DFT results

Cu14MoV (space group Imm2), in the unit cell of VMoNi14; SOGGA; density of states within about 0.4 eV of the Fermi level 0.573 states/eV per atom; spin polarisation near the Fermi level 7.34 %; largest spin moment on one atom 1.182 μB
CuAgCo2 (space group R-3m), uudd state; MS-B86bl; density of states within about 0.4 eV of the Fermi level 0.776 states/eV per atom; largest spin moment on one atom 1.729 μB; energy relative to the parallel start 147.4 meV per Co atom
SnCo8 (space group I4/mmm), without spin polarization; DFT (LDA); density of states within about 0.4 eV of the Fermi level 2.226 states/eV per atom
Ni2PSb2Cl (space group P21); DFT-PBEsol; density of states within about 0.4 eV of the Fermi level 0.385 states/eV per atom
GaAl5Ag9 (space group R3); BEEF-vdW (remark: doubtful); density of states within about 0.4 eV of the Fermi level 0.265 states/eV per atom
In2Ta3Te6 (space group R32); DFT (r2SCAN); density of states within about 0.4 eV of the Fermi level 0.398 states/eV per atom
Tl3Al9N2 (space group P-3m1); HSEsol; density of states within about 0.4 eV of the Fermi level 0.299 states/eV per atom
L10 VPt, in the unit cell of PtMn; AM05; density of states within about 0.4 eV of the Fermi level 0.958 states/eV per atom
HgAg2Yb3Ge3 (space group Cm); DFT-PBEsol (remark: doubtful: the average over energy may be far from the value at the Fermi level itself, and can even change the other way); density of states within about 0.4 eV of the Fermi level 4.395 states/eV per atom
Ni3Ir8 (space group C2/m); MS-B86bl; density of states within about 0.4 eV of the Fermi level 1.165 states/eV per atom
Fe5PtNi6 (space group Immm); DFT-PBEsol; density of states within about 0.4 eV of the Fermi level 0.840 states/eV per atom; spin polarisation near the Fermi level -38.75 %; largest spin moment on one atom 2.709 μB
Ni2La3S6 (space group I4/mmm); r2SCAN+rVV10+SOC; density of states within about 0.4 eV of the Fermi level 0.462 states/eV per atom